{"compound": "BaPtAlSi2", "space_group": "I4mm", "method": "DFT (r2SCAN)", "ρ [g cm⁻³]": 6.71, "cohesive energy [eV atom⁻¹]": 4.77, "DOS at EF [per eV per atom]": 0.28}
{"compound": "Zr6MoBi2", "space_group": "P-62m", "method": "DFT (r2SCAN)", "ρ [g cm⁻³]": 8.57, "decomposition energy (negative if stable) [meV per atom]": 14, "cohesive energy [eV atom⁻¹]": 5.22, "DOS at EF [per eV per atom]": 0.59}
{"compound": "Ru2AlSi", "space_group": "Fm-3m", "method": "DFT (r2SCAN)", "ρ [g cm⁻³]": 8.45, "decomposition energy (negative if stable) [meV per atom]": 9, "cohesive energy [eV atom⁻¹]": 5.97, "DOS at EF [per eV per atom]": 0.40}
{"compound": "YbPdH3", "space_group": "Pm-3m", "method": "DFT (r2SCAN)", "ρ [g cm⁻³]": 9.32, "decomposition energy (negative if stable) [meV per atom]": 12, "cohesive energy [eV atom⁻¹]": 3.19}